Simulation summary

[HSE06 on r2SCAN geometries] amorphous oxide of Ga and Zn in the atomic ratio 5:1, O atom (bonded to 3 Ga at 1.85 to 1.96 Å), quenched sample no. 4, free of defects (remark: such values missed their lab check; a learned potential made the glass): ¹⁷O quadrupole coupling C_Q (eQV_zz/h) = 5.35 MHz
[HSE06 on r2SCAN geometries] amorphous oxide with a metal composition of In:Ga:Zn = 5:1:6, O atom (bonded to 1 Ga and 2 Zn at 1.82 to 1.94 Å), quenched sample no. 5, free of defects (remark: such values missed their lab check; a learned potential made the glass): ¹⁷O quadrupole coupling C_Q (eQV_zz/h) = 5.48 MHz
[r2SCAN] amorphous oxide of In and Ga in the atomic ratio 1:2, O atom (bonded to 1 In and 3 Ga at 1.91 to 2.16 Å), quenched sample no. 5, free of defects (remark: such values missed their lab check; a learned potential made the glass): ¹⁷O quadrupole coupling C_Q (eQV_zz/h) = -1.84 MHz, quadrupole asymmetry parameter η = 0.52
[HSE06 on r2SCAN geometries] amorphous oxide of In and Zn in the atomic ratio 5:1, O atom (bonded to 4 In; 3.87 Å from the defect) at an O vacancy holding one H (charge +1; as H on metal; the missing O was bonded to 2 In and 2 Zn; nearest metals Zn at 1.9 Å, In at 2.2 Å, In at 2.3 Å, Zn at 2.7 Å and In at 3.8 Å) (remark: such values missed their lab check; a learned potential made the glass): ¹⁷O quadrupole coupling C_Q (eQV_zz/h) = 2.52 MHz
[HSE06 on r2SCAN geometries] amorphous In-Zn oxide (In:Zn = 1:2), O atom (bonded to 2 In and 2 Zn; 2.81 Å from the defect) at an O vacancy holding one H (charge +1; as H on metal; the missing O was bonded to 2 In and 2 Zn; nearest metals Zn at 1.9 Å, In at 2.0 Å, Zn at 2.3 Å, In at 2.4 Å and Zn at 3.3 Å) (remark: such values missed their lab check; a learned potential made the glass; the sign means little, as η is near 1): ¹⁷O quadrupole coupling C_Q (eQV_zz/h) = -2.38 MHz
[LAK on r2SCAN geometries] amorphous Ga-Zn oxide (Ga:Zn = 1:5), O atom (bonded to 1 Ga and 3 Zn; 3.39 Å from the defect) at interstitial H (charge +1; as a hydroxyl; nearest metals Zn at 2.4 Å, Zn at 2.6 Å, Zn at 3.1 Å, Ga at 3.1 Å and Zn at 3.1 Å) (remark: such values missed their lab check; a learned potential made the glass; the sign means little, as η is near 1): ¹⁷O quadrupole coupling C_Q (eQV_zz/h) = 3.05 MHz
[HSE06 on r2SCAN geometries] amorphous oxide of In and Zn in the atomic ratio 2:1, O atom (bonded to 3 In and 1 Zn; 3.23 Å from the defect) at an O vacancy (charge +2; the missing O was bonded to 3 In; nearest metals In at 1.9 Å, In at 2.2 Å, In at 2.5 Å, In at 3.0 Å and In at 3.2 Å) (remark: such values missed their lab check; a learned potential made the glass): ¹⁷O quadrupole coupling C_Q (eQV_zz/h) = -3.96 MHz
[r2SCAN] Ga2O3 in the amorphous state, O atom (bonded to 3 Ga; 2.74 Å from the defect) at an O vacancy (charge +2; the missing O was bonded to 4 Ga; nearest metals Ga at 2.1 Å, Ga at 2.2 Å, Ga at 2.3 Å, Ga at 2.5 Å and Ga at 3.4 Å) (remark: such values missed their lab check; a learned potential made the glass): ¹⁷O quadrupole coupling C_Q (eQV_zz/h) = 5.53 MHz, quadrupole asymmetry parameter η = 0.05
[HSE06 on r2SCAN geometries] amorphous oxide of In and Ga in the atomic ratio 1:5, O atom (bonded to 3 Ga; to 2 Ga without the defect; 3.90 Å from the defect) at interstitial H (charge -1; as a hydroxyl; nearest metals Ga at 2.2 Å, Ga at 2.3 Å, In at 2.7 Å, Ga at 3.3 Å and Ga at 3.6 Å) (remark: such values missed their lab check; a learned potential made the glass; the structure isn't a minimum in HSE06; it may ionize in a larger cell; metals trap two of the electrons, and in HSE06 such forms are almost never as stable as charge +1): ¹⁷O quadrupole coupling C_Q (eQV_zz/h) = 5.61 MHz
[LAK on r2SCAN geometries] amorphous oxide with a metal composition of In:Ga:Zn = 1:1:4, O atom (bonded to 1 In and 3 Zn; 4.00 Å from the defect) at interstitial H (charge -1; as H on metal; nearest metals Zn at 1.7 Å, In at 2.0 Å, Zn at 2.8 Å, In at 3.3 Å and Zn at 3.4 Å) (remark: such values missed their lab check; a learned potential made the glass; usually not the lowest form at this charge): ¹⁷O quadrupole coupling C_Q (eQV_zz/h) = -2.93 MHz
[LAK on r2SCAN geometries] amorphous In-Ga-Zn oxide (In:Ga:Zn = 3:2:1), O atom (bonded to 3 In and 1 Zn; 3.34 Å from the defect) at an O vacancy holding one H (charge -1; as H on metal; the missing O was bonded to 1 In, 1 Ga and 2 Zn; nearest metals Ga at 1.8 Å, Zn at 2.1 Å, In at 2.4 Å, Zn at 2.7 Å and Ga at 3.2 Å) (remark: such values missed their lab check; a learned potential made the glass; it may ionize in a larger cell; metals trap two of the electrons, and in HSE06 such forms are almost never as stable as charge +1): ¹⁷O quadrupole coupling C_Q (eQV_zz/h) = -1.54 MHz
[HSE06 on r2SCAN geometries] amorphous oxide of In and Zn in the atomic ratio 1:5, O atom (bonded to 4 Zn; 2.97 Å from the defect) at an O vacancy holding one H (charge +1; as H on metal; the missing O was bonded to 4 Zn; nearest metals Zn at 1.9 Å, Zn at 2.0 Å, Zn at 2.1 Å, Zn at 3.1 Å and Zn at 3.1 Å) (remark: such values missed their lab check; a learned potential made the glass; the sign means little, as η is near 1): ¹⁷O quadrupole coupling C_Q (eQV_zz/h) = -2.42 MHz